First-principles data

| Crystal | Space group | System | Method | one-dimensional root-mean-square displacement of silicon at 298 K from r2SCAN [Å] |
|---|---|---|---|---|
| Ti₄SiN₃ | P6₃/mmc, no. 194 | element: Si | r2SCAN, harmonic | 0.093 |
| ordered ZnSn₀.₅Si₀.₅P₂ | I-4, no. 82 | element: Si | r2SCAN, harmonic | 0.079 |